r2SCAN + spin-orbit coupling gives C21H16N2 in #2 a r2SCAN band gap with spin-orbit coupling of 3.35 eV.